DFT results

[r²SCAN] layered perovskite TiLaNaO4: volume = 13.2 Å³ per atom
[r²SCAN] Ba3LiSbO6 [R-3c]: volume = 16.1 Å³ per atom
[r²SCAN] GaTiTe [P4/nmm]: ρ_calc = 6.92 g/cm^3, ΔE vs. competing phases = 116 meV atom⁻¹, cohesion energy = 3.81 eV/atom, electronic DOS g(E_F) = 0.50 per eV per atom
[r²SCAN] α-NbO2(130) surface: surface energy per unit area = 1.25 J m⁻²
[HSE06] FeLa3O6 [Cmc21] (remark: the magnetic order is undecided): magnetic moment = 0.50 μ_B/atom
[r²SCAN] AlHf2C MAX phase [P63/mmc]: ρ_calc = 9.94 g/cm^3, ΔE vs. competing phases = 24 meV atom⁻¹, cohesion energy = 6.75 eV/atom, electronic DOS g(E_F) = 0.27 per eV per atom [measured: density 9.94 g/cm³ (theoretical density from lattice parameters)]
[r²SCAN] L21 SnZrCo2(110) surface: ΔE_ads of undissociated NH3 at the r²SCAN level = -1.16 eV
[HSE06] Ca4As2O [Pnma]: calculated direct gap E_g^dir = 1.38 eV, calculated band gap including spin-orbit coupling = 1.37 eV
[r²SCAN] Hf6Rh7As3Te4 [R3], (11-23) surface (remark: may be polar): surface energy per unit area = 1.42 J m⁻²
[r²SCAN+U] Ba8Ni3Ta4O24 [R-3m]: shear modulus μ = 41 GPa, Young's modulus = 110 GPa
[r²SCAN+U] RuPtCl6 [Fdd2]: ρ_calc = 4.51 g/cm^3
[r²SCAN] Sc10C5Sb4HF [P-3m1]: volume = 16.4 Å³ per atom
[r²SCAN] NbGaBa2O6 [P63/mmc]: ρ_calc = 6.56 g/cm^3, ΔE vs. competing phases = 20 meV atom⁻¹, cohesion energy = 5.96 eV/atom
[r²SCAN] V4MgO8(001) surface [Imm2]: surface energy per unit area = 0.67 J m⁻²
[r²SCAN] SnHfBa2O6(100) surface [P4/mmm]: surface energy per unit area = 1.22 J m⁻²
[HSE06] Ga3PbTe4 [C2/m]: calculated band-gap energy = 0.95 eV
[r²SCAN] CuRh2Ti(113) surface [P42/mmc]: surface energy per unit area = 2.35 J m⁻²
[r²SCAN+rVV10] Cd2Tl6Br3Cl7(110) surface [Cm]: surface energy per unit area = 0.28 J m⁻²
[r²SCAN] AlP [Pbam], neutral aluminum vacancy, aluminum-rich environment: E_f = 3.35 eV
[r²SCAN] OsNbAs [F-43m]: magnetic moment = 0.00 μ_B/atom
[r²SCAN] ZnPd2Sc [I4/mmm]: formation energy from the elements = -0.81 eV/atom
[r²SCAN] AgCu2Hf3 [P4/nmm], neutral copper vacancy: M_tot(with vacancy) − M_tot(pristine) = 0.18 μB
[r²SCAN] CdHg2MgGe2Si2P8 [P-4]: magnetic moment = 0.00 μ_B/atom
[HSE06] Mo6RaO12 [C2/m] (remark: the magnetic order is undecided): maximum local moment m_max = 0.59 μB, magnetic polarization J = 0.00 T
[HSE06] AgGePH3I3 [Cc], carriers: holes: minimum effective mass of holes over all directions at the HSE06 level = 0.49 m0, maximum effective mass of holes over all directions with the HSE06 hybrid functional = 0.82 m0, assured valence-band density of states effective mass at the HSE06 level = 0.60 m0, N_v*K* for holes (HSE06) = 0.9, assured hole Fermi surface complexity factor (HSE06) = 0.9, minimum vertical separation between the two highest valence bands near the VBM (HSE06) = 0.21 eV
[r²SCAN] CrV2O4 [I41/amd]: volume = 10.4 Å³ per atom
[r²SCAN] CoFe2 [P-3m1]: root-mean-square Fermi speed ⟨v_F²⟩^(1/2) = 6.11 10⁵ m/s, plasma frequency ω_p along a = 6.03 eV, plasma frequency ω_p along b = 6.03 eV, ω_p (E ∥ c) = 6.08 eV
[r²SCAN (on a learned potential's structures, which DFT didn't relax again where its forces were small, with any size correction from that potential's own relaxations)] TiSi2O6 [C2/c], ion: Cu, by: interstitial, directions: 1: migration energy E_m of Cu_i along the easiest route = 0.88 eV
[r²SCAN] Sn3Tl4O12 [P-1]: E_b (hydrogenic donor) = 5.0 meV, orbit radius of a donor electron in the hydrogenic model = 69.9 Å, static relative permittivity ε_r screening a point charge = 20.6
[HSE06] Cr2Zr2GeO12 [Pbcn]: calculated direct gap E_g^dir = 3.42 eV
[r²SCAN, against HSE06's band edges] BiBa2I [R-3m], hydrogen in an interstitial position: donor transition level below the conduction band minimum = 0.74 eV, defect acceptor level above the valence band edge = 0.72 eV, deepest defect transition level, from the nearer of the VBM and CBM = 0.72 eV, E_f(H_i⁺, E_F = E_VBM) = 0.55 eV
[r²SCAN+U] double perovskite FeCoLa2O6 [R-3]: shear modulus μ = 82 GPa, Young's modulus = 214 GPa